Calculated properties

[r2SCAN+rVV10] Ca13Rh2 [P-1]: energy of formation = -0.15 eV per atom
[r2SCAN+rVV10] monoclinic Au3Rb3I8 [C2/c]: energy of formation = -0.79 eV per atom